First-principles data

When an ordered monolayer of the alcohol C18H38O (R-OH → RO* + H*, R = octadecyl, H* on a surface anion) on bare ZnO(101̄0) in the wurtzite structure is calculated with rev-vdW-DF2 (remark: not checked against measurements; a small difference, which magnifies errors; at one density or more, protons moved, so the layer isn't quite the equation's product), the energy change per molecule added on taking the packing density from 2.98 to 3.98 per nm² (negative if energy is released) is -2.9 eV and the energy change per molecule added on taking the packing density from 3.98 to 4.47 per nm² (negative if energy is released) is -3.0 eV. We ran r2SCAN on Sn migration by the vacancy mechanism in HfC (Fm-3m) (on C's site, paired with a vacancy of C) and found that its Bader charge of Sn in the lowest-energy configuration is -0.95 e, its magnetic moment of Sn in the lowest-energy state is 0 μB, its defect relaxation volume in the ground state is 20.7 Å^3, its shortest Sn-Hf distance in the lowest-energy state is 2.55 angstrom and its shortest Sn-C distance in the lowest-energy state is 3.26 angstrom.